Simulation summary

Task: estimate the HSE12s result for a neutral vacant Se site (next to 2 Sn and 1 Ti) in a sheet of TiSnS3Se (cell size N_atoms = 36) (remark: doubtful).
Answer: E_vac − E_VBM 6.51 eV

Task: estimate the r²SCAN+D3(BJ) result for a nanosheet of vanadium(III) oxychloride (VOCl) [#59] (thickness of 2 layers).
Answer: E_vac − E_VBM 5.73 eV

Q: What does r²SCAN+D3(BJ) give for a nanosheet of HgVO3 [#2] (thickness of 2 layers)?
A: The E_vac − E_VBM is 7.86 eV.

Q: What does HSEsol give for ordered PbS0.4Se0.2Te0.4(010) surface [#44] (12.4 Å slab)?
A: The E_vac − E_VBM is 4.83 eV.

Q: What does DFT (PBEsol) give for ordered In0.6Ga0.4As0.2Sb0.8(100) surface [#44] (8.9 Å slab)?
A: The E_vac − E_VBM is 4.56 eV.

Q: What does SCAN+rVV10 give for the (001) surface of calcium peroxide (CaO2) [#71] (9.1 Å slab)?
A: The E_vac − E_VBM is 4.09 eV.

Task: estimate the MS0 result for ordered Sn0.4Ge0.6Se0.2Te0.8(100) surface [#44] (8.4 Å slab).
Answer: E_vac − E_VBM 4.40 eV

Q: What does hybrid DFT (HSE06) give for Se incorporated on the S sublattice in a sheet of NbS2H (1 out of 18) (remark: doubtful)?
A: The E_vac − E_VBM is 7.20 eV.

Task: estimate the DFT (PBEsol) result for the (100) surface of triclinic CuWO4 [P-1] (4.6 Å film) (remark: not the ground state).
Answer: E_vac − E_VBM 5.56 eV

Task: estimate the DFT (PBEsol) result for Na2SrO2(11-20) surface [#164] (7.5 Å slab).
Answer: E_vac − E_VBM 3.59 eV

Q: What does DFT (PBEsol) give for the (110) surface of Rb2AgRhCl6 [Fm-3m] (14.0 Å film)?
A: The E_vac − E_VBM is 5.85 eV.

Q: What does optB88-vdW give for the (100) surface of Ga4AlN3P2 [C2] (15.4 Å film)?
A: The E_vac − E_VBM is 5.54 eV.

Q: What does HISS+SOC give for post-perovskite magnesium metagermanate(110) surface [#63] (10.8 Å slab)?
A: The E_vac − E_VBM is 7.95 eV.

Q: What does HSE06@PBE give for a sheet of InGaSe2 [P3m1] (1 layer) (remark: doubtful)?
A: The E_vac − E_VBM is 6.24 eV.

Q: What does DFT (LDA) give for a (010) film of SrYAuSe3 (about 8 Å thick (on the ordered crystal's own axes))?
A: The E_vac − E_VBM is 5.78 eV.

Task: estimate the rVV10 result for a nanosheet of tungsten ditelluride (WTe2) [#187] (thickness of 3 layers).
Answer: E_vac − E_VBM 4.78 eV

Q: What does HISS give for Pb3Sn2SeTe4(100) surface [#44] (4.5 Å slab)?
A: The E_vac − E_VBM is 4.98 eV.

Q: What does hybrid DFT (HSE06) give for Bi2SSe2(001) surface [#62] (11.2 Å slab)?
A: The E_vac − E_VBM is 5.93 eV.

Q: What does HISS give for the (001) surface of calcium metaplumbate (CaPbO3) [#62] (5.7 Å slab)?
A: The E_vac − E_VBM is 6.65 eV.

Task: estimate the rev-vdW-DF2 result for a sheet of InGaS2 [Cm] (3 layers) (remark: doubtful).
Answer: E_vac − E_VBM 5.83 eV

Task: estimate the r²SCAN+rVV10 result for a sheet of PbGeI4 [C2/m] (2 layers).
Answer: E_vac − E_VBM 6.28 eV

Q: What does HSE12s give for a nanosheet of PdSe6I2?
A: The E_vac − E_VBM is 6.30 eV.

Task: estimate the HISS result for the (110) surface of strontium orthostannate (Sr2SnO4) [#64] (7.8 Å slab).
Answer: E_vac − E_VBM 6.52 eV

Task: estimate the WC result for CuAlSeTe(010) surface [#9] (16.3 Å slab).
Answer: E_vac − E_VBM 5.01 eV

Q: What does HSE12s give for a sheet of ZrSe2I2?
A: The E_vac − E_VBM is 6.43 eV.

Task: estimate the hybrid DFT (HSE06) result for a (0001) film of Mg3Bi2 (about 14 Å thick, with Sb for the outermost Bi).
Answer: E_vac − E_VBM 5.64 eV

Task: estimate the r²SCAN+rVV10 result for a sheet of Sn2Pt2SSe7 [Cm] (2 layers) (remark: doubtful).
Answer: E_vac − E_VBM 5.93 eV

Task: estimate the HSEsol result for the (001) surface of wolframite InTaO4 [P2/c] (5.2 Å film).
Answer: E_vac − E_VBM 8.12 eV

Q: What does MS1 give for a nanosheet of GeSSe [#25] (thickness of 2 layers) (remark: doubtful)?
A: The E_vac − E_VBM is 4.38 eV.

Q: What does DFT (PBEsol) give for pseudo-scheelite CsO4I(001) surface (14.4 Å slab)?
A: The E_vac − E_VBM is 7.31 eV.

Task: estimate the LAK result for the (010) surface of Cs2PdSb2 [Cmcm] (7.5 Å film).
Answer: E_vac − E_VBM 2.36 eV

Q: What does DFT (r2SCAN) give for LaInPo2(010) surface [#38] (8.9 Å slab)?
A: The E_vac − E_VBM is 4.57 eV.